Simulation summary

* TiTaRe3 in Fmm2, at 10 GPa: PBEsol computed band gap 0.00 eV